Relaxed structures from a DFT study of Mg on Hf's site next to Nb on Hf's site in HfO2 (P21/c)

They can include metastable forms, forms that only their symmetry keeps from distorting, and reference structures, such as a clean host or a free molecule. Many lattices were held, and may come from another functional. Learned potentials proposed many of the starting structures, and made any amorphous part.

A supercell with the defect (46 Hf, 1 Mg, 1 Nb and 96 O atoms, charge -2, net moment 1 μB), relaxed in HSE06:
144
Lattice="-4.2489 10.3633 -5.2169 4.2489 10.3633 5.2169 11.0918 -5.1816 -5.2374" pbc="T T T"
Hf 7.729 5.371 -8.905
O 6.19 6.521 -7.953
O 6.637 3.863 -7.767
O 6.656 9.031 -7.722
O 8.47 0.855 -7.062
O 8.528 6.092 -7.053
O 3.381 6.053 -7.039
O 8.497 11.25 -7.05
Hf 5.122 4.926 -6.755
Hf 5.081 10.15 -6.763
Mg 7.377 2.432 -6.271
Hf 2.198 7.545 -6.317
Hf 7.316 7.556 -6.317
O 9.031 -1.74 -6.036
O 3.889 3.466 -6.031
O 9.115 3.498 -6.026
O 3.906 8.644 -6.032
O -1.2 8.654 -6.019
O 9.012 8.675 -6.02
O 5.74 6.463 -5.359
O 10.868 11.635 -5.379
O 10.851 -3.937 -5.348
O 5.687 1.241 -5.304
O 10.867 1.251 -5.35
O 0.628 6.434 -5.341
O 10.818 6.441 -5.343
O 0.624 11.618 -5.338
O 5.732 11.627 -5.349
O 6.18 3.98 -5.099
O 1.109 9.107 -5.11
O 6.212 9.118 -5.118
O 8.071 1.721 -4.381
O 2.934 6.899 -4.426
O 8.045 6.902 -4.436
O -2.182 12.078 -4.423
O 2.933 12.083 -4.423
O 8.038 12.083 -4.437
Hf 4.695 2.792 -4.181
Hf 9.733 2.804 -4.167
Hf 4.654 7.987 -4.153
Hf 9.771 -2.375 -4.149
Hf -0.454 7.987 -4.139
Hf 9.764 7.998 -4.143
Hf -0.474 13.167 -4.136
Hf 4.653 13.166 -4.147
Hf 9.786 13.159 -4.122
Hf 11.984 0.219 -3.712
Hf 6.888 0.261 -3.743
Hf 1.765 5.384 -3.687
Hf 6.865 5.396 -3.719
Hf 11.972 5.388 -3.721
Hf 1.748 10.583 -3.688
Hf 6.886 10.578 -3.7
Hf 11.978 10.618 -3.67
Hf 6.883 15.758 -3.693
O 8.597 -0.878 -3.425
O 3.479 4.304 -3.415
O 8.587 4.324 -3.415
O -1.605 9.508 -3.401
O 3.474 9.49 -3.421
O 8.565 9.469 -3.41
O 8.565 14.646 -3.414
O 3.474 14.673 -3.421
O 10.331 11.624 -2.825
O 5.312 1.338 -2.717
O 10.436 1.328 -2.733
O 0.202 6.523 -2.728
O 5.311 6.515 -2.741
O 10.418 6.51 -2.736
O 0.205 11.717 -2.737
O 5.302 11.694 -2.736
O 5.309 16.874 -2.733
O 5.776 -1.345 -2.506
O 0.666 3.849 -2.501
O 5.792 3.844 -2.497
O 10.897 3.849 -2.508
O 0.677 9.036 -2.505
O 5.779 9.023 -2.505
O 10.899 9.012 -2.508
O 0.67 14.216 -2.494
O 5.773 14.204 -2.501
O 2.502 0.878 -1.814
O 7.61 0.861 -1.807
O 12.729 6.048 -1.833
O 2.509 6.057 -1.816
O 7.618 6.058 -1.811
O 2.51 11.237 -1.816
O 7.602 11.23 -1.814
O 2.506 16.419 -1.821
Hf 4.229 -0.214 -1.539
Hf -0.955 4.996 -1.539
Hf 4.222 4.959 -1.545
Hf 9.332 4.966 -1.541
Nb -0.916 10.101 -1.524
Hf 4.22 10.146 -1.539
Hf 9.377 10.206 -1.532
Hf -0.884 15.332 -1.517
Hf 4.211 15.319 -1.532
Hf 1.315 2.38 -1.08
Hf 6.44 2.368 -1.094
Hf 11.56 2.375 -1.097
Hf 1.318 7.561 -1.082
Hf 6.464 7.567 -1.092
Hf 11.553 7.554 -1.1
Hf 1.297 12.714 -1.084
Hf 6.441 12.733 -1.087
Hf 1.331 17.924 -1.089
O 3.037 3.467 -0.804
O 8.156 3.462 -0.81
O 13.272 3.468 -0.812
O 3.052 8.64 -0.81
O 8.168 8.661 -0.802
O 3.03 13.817 -0.812
O 4.889 6.439 -0.129
O 9.99 6.44 -0.126
O 4.867 11.616 -0.123
O 0.24 3.918 0.129
O 5.347 3.924 0.109
O 10.462 3.928 0.104
O 0.283 9.101 0.113
O 5.357 9.112 0.108
O 10.492 9.101 0.098
O 0.232 14.29 0.118
O 5.338 14.287 0.107
O 0.255 19.467 0.101
O 2.085 6.891 0.79
O 7.191 6.907 0.797
O 12.306 6.887 0.784
O 2.062 12.067 0.791
O 7.172 12.092 0.794
O 2.08 17.274 0.785
Hf 3.792 7.991 1.071
Hf 8.914 8.005 1.066
Hf 3.774 13.174 1.078
Hf 6.009 5.4 1.512
Hf 6.012 10.592 1.521
O 2.609 4.307 1.815
O 2.612 9.485 1.805
O 7.72 9.494 1.803
O 2.606 14.663 1.794
O 4.451 6.519 2.476
O 4.438 11.7 2.491
O 4.92 9.031 2.714
Hf 3.35 10.14 3.693
